Experimentally, bulk GaSb (cubic, F-43m) has a band gap of 0.72 eV (300 K). GGA-PBEsol predicts that the (110) surface of zinc-blende GaSb [F-43m] (8.6 Å film) has a calculated bandgap energy of 0.48 eV.

GGA-PBEsol predicts that a neutral Au-site vacancy in Ba2PtAuAs2 [P-6m2] (24-atom supercell) has an average outward displacement of the defect's nearest neighbors of -0.031 Å and a largest atomic shift in the host crystal of 0.051 Å.